Simulation summary

[r²SCAN] ZrSnO4 [Cmmm, No. 65]: bulk modulus B = 209 GPa
[r²SCAN] NiPb [P4/nmm, No. 129]: bulk modulus B = 56 GPa
[GGA-PBEsol] RhZr24O47 [P1, No. 1]: bulk modulus B = 188 GPa
[r²SCAN] NaCo3Ge4 [R-3m, No. 166]: bulk modulus B = 73 GPa
[r²SCAN] Hf2ZrNbWC5 [R3m]: bulk modulus B = 283 GPa
[r²SCAN] Hf24In7Ga8B24 [P-62m, No. 189]: bulk modulus B = 153 GPa
[r2SCAN+rVV10] Ba2ZnH6 [P-3m1, No. 164]: bulk modulus B = 46 GPa
[r²SCAN] TaMo5HTe8 [P-1]: bulk modulus B = 36 GPa